DFT results

HSE06 on r²SCAN geometries run on amorphous Ga2O3, Ga atom (with a share of the trapped electrons; neighbours O at 1.93, 1.96 and 2.09 Å; nearest metal Ga at 2.57 Å; 3.83 Å from the defect) at an O vacancy holding one H (charge -1; as H on metal; the missing O was bonded to 3 Ga; nearest metals Ga at 1.8 Å, Ga at 1.9 Å, Ga at 2.4 Å, Ga at 3.3 Å and Ga at 3.6 Å) (remark: such values missed their lab check; a learned potential made the glass; metals trap two of the electrons, and in HSE06 such forms are almost never as stable as charge +1) finished: ⁷¹Ga NMR quadrupolar coupling parameter C_Q = -31.4 MHz, EFG asymmetry parameter η = 0.55
r2SCAN run on amorphous InGaZnO4 (cooled at 270 K/ps), Ga atom (bonded to 5 O; to 4 O without the defect; 3.25 Å from the defect) at an O vacancy (charge 0; the missing O was bonded to 1 Ga and 2 Zn; nearest metals Ga at 1.5 Å, Zn at 1.7 Å, Zn at 1.9 Å, Ga at 2.7 Å and Ga at 2.7 Å) (remark: such values missed their lab check; a learned potential made the glass; includes a lasting rearrangement of the glass) finished: ⁷¹Ga NMR quadrupolar coupling parameter C_Q = -17.1 MHz, EFG asymmetry parameter η = 0.72
HSE06 on r²SCAN geometries run on amorphous phase of In-Ga-Zn-O with 2:1:1 cation stoichiometry, Ga atom (bonded to 4 O; 2.67 Å from the defect) at interstitial H (charge +1; as a hydroxyl; nearest metals Zn at 2.5 Å, In at 2.5 Å, In at 2.6 Å, Ga at 2.7 Å and In at 3.1 Å) (remark: such values missed their lab check; a learned potential made the glass) finished: ⁷¹Ga NMR quadrupolar coupling parameter C_Q = 14.9 MHz